DFT (PBEsol) predicts that potassium lanthanum sulfide (space group R-3m, #166) has a frequency of the highest optical mode at Γ in the computed cell of 246.1 cm^-1. r2SCAN+D3(BJ) gives tin dioxide (space group P4_2/nmc, #137) a frequency of the highest optical mode at Γ in the computed cell of 742.0 cm^-1. DFT (r2SCAN) gives ordered KNa0.75Li0.25S0.5Se0.5 (space group Fmm2, #42) a frequency of the highest optical mode at Γ in the computed cell of 305.4 cm^-1 and a mixing energy relative to K2Li2SSe and K2Na2SSe in the P4mm structure of 11.72 meV per atom. DFT (r2SCAN) gives magnesium aluminate spinel a frequency of the highest optical mode at Γ in the computed cell of 769.6 cm^-1. AM05 gives germanium ditelluride (space group I4/mcm, #140) a frequency of the highest optical mode at Γ in the computed cell of 158.6 cm^-1. hybrid DFT (HSE06) predicts that KNa2As (space group Pmmn, #59) has a frequency of the highest optical mode at Γ in the computed cell of 218.9 cm^-1. PET-OMat-S (machine-learned potential) predicts that In3Pt2 (space group C2/m, #12) has a frequency of the highest optical mode at Γ in the computed cell of 169.6 cm^-1. MACE-MPA-0 (machine-learned potential) predicts that PtCu (space group P63/mmc) has a frequency of the highest optical mode at Γ in the computed cell of 218.6 cm^-1. DFT (r2SCAN) gives HgAl2Se2 (space group C2/m, #12) a frequency of the highest optical mode at Γ in the computed cell of 460.8 cm^-1. DFT (r2SCAN) gives Ti3SnO8 (space group C222) a frequency of the highest optical mode at Γ in the computed cell of 817.8 cm^-1 and a mixing energy relative to TiO2 and SnO2 in the I41/amd structure of 20.76 meV per atom. hybrid DFT (HSE06) predicts that ordered Cd0.25Zn0.75Te0.75Se0.25 (space group Pmm2, #25) has a frequency of the highest optical mode at Γ in the computed cell of 192.8 cm^-1 and a mixing energy relative to CdZn3Se4 and CdZn3Te4 in the Pmm2 structure of 18.48 meV per atom. DFT (PBEsol) predicts that Ac2SeSCl2 (space group P-4m2, #115) has a frequency of the highest optical mode at Γ in the computed cell of 236.7 cm^-1 and a mixing energy relative to AcSCl and AcSeCl in the F-43m structure of 2.875 meV per atom. DFT (r2SCAN) predicts that K2Na2Cd4BiAs3 (space group I4mm, #107) has a frequency of the highest optical mode at Γ in the computed cell of 174.3 cm^-1 and a mixing energy relative to KNaCd2Bi2 and KNaCd2As2 in the P4mm structure of 18.91 meV per atom. DFT (PBEsol) gives Cd3ZnS4 (space group P-43m) a frequency of the highest optical mode at Γ in the computed cell of 298.1 cm^-1. PET-MAD-S 1.6 (machine-learned potential) predicts that Au2InSnBiSb (space group P-4m2) has a frequency of the highest optical mode at Γ in the computed cell of 144.0 cm^-1 and a mixing energy relative to Au2InSn2Sb and Au2InBi2Sb in the P-4m2 structure of -7.990 meV per atom. hybrid DFT (HSE06) predicts that yttrium niobate (space group P2/c, #13) has a frequency of the highest optical mode at Γ in the computed cell of 825.1 cm^-1.